Computed values

[DFT (r2SCAN)] Y2TaNbO8 (space group I-4), SL with (m, n) = (1, 1): ΔEf = -3.55 eV per atom